Calculated properties

At the r²SCAN level, MgZnIn (space group P6_3/mmc) shows an interband part of Im ε(ω) at a photon energy of 0.5 eV of 173, an interband part of Im ε(ω) at a photon energy of 0.75 eV of 118, an interband part of Im ε(ω) at a photon energy of 1 eV of 72, an interband part of Im ε(ω) at a photon energy of 1.25 eV of 61, an interband part of Im ε(ω) at a photon energy of 1.5 eV of 39 and an interband part of Im ε(ω) at a photon energy of 2 eV of 19.

At the r²SCAN level, CaCePt4 (space group F-43m) shows an interband part of Im ε(ω) at a photon energy of 3 eV of 16 and an interband part of Im ε(ω) at a photon energy of 5 eV of 6.5.

At the r²SCAN level, Pd2Cu2Au7 (space group Immm) shows an interband part of Im ε(ω) at a photon energy of 0.5 eV of 71, an interband part of Im ε(ω) at a photon energy of 0.75 eV of 23, an interband part of Im ε(ω) at a photon energy of 1 eV of 13, an interband part of Im ε(ω) at a photon energy of 1.25 eV of 12, an interband part of Im ε(ω) at a photon energy of 1.5 eV of 13 and an interband part of Im ε(ω) at a photon energy of 2 eV of 14.

At the r²SCAN level, Ca6In5Bi (space group Cmmm) shows an interband part of Im ε(ω) at a photon energy of 3 eV of 8.2 and an interband part of Im ε(ω) at a photon energy of 5 eV of 5.3.

According to r²SCAN, Pd2P (space group Fm-3m) has an interband part of Im ε(ω) at a photon energy of 0.5 eV of 27, an interband part of Im ε(ω) at a photon energy of 0.75 eV of 30, an interband part of Im ε(ω) at a photon energy of 1 eV of 17, an interband part of Im ε(ω) at a photon energy of 1.25 eV of 9.1, an interband part of Im ε(ω) at a photon energy of 1.5 eV of 6.8 and an interband part of Im ε(ω) at a photon energy of 2 eV of 6.2.

According to r²SCAN, Ba2AuAl6Si4 (space group R-3m) has an interband part of Im ε(ω) at a photon energy of 3 eV of 15 and an interband part of Im ε(ω) at a photon energy of 5 eV of 8.2.

According to r²SCAN, Th2Ru6C5 (space group P4/mbm) has an interband part of Im ε(ω) at a photon energy of 0.5 eV of 57, an interband part of Im ε(ω) at a photon energy of 0.75 eV of 42, an interband part of Im ε(ω) at a photon energy of 1 eV of 28, an interband part of Im ε(ω) at a photon energy of 1.25 eV of 28, an interband part of Im ε(ω) at a photon energy of 1.5 eV of 32 and an interband part of Im ε(ω) at a photon energy of 2 eV of 21.

According to r²SCAN, Sc4CCl5 (space group C2/m) has an interband part of Im ε(ω) at a photon energy of 0.5 eV of 4.4, an interband part of Im ε(ω) at a photon energy of 0.75 eV of 5.0, an interband part of Im ε(ω) at a photon energy of 1 eV of 3.3, an interband part of Im ε(ω) at a photon energy of 1.25 eV of 2.4, an interband part of Im ε(ω) at a photon energy of 1.5 eV of 3.8 and an interband part of Im ε(ω) at a photon energy of 2 eV of 7.7.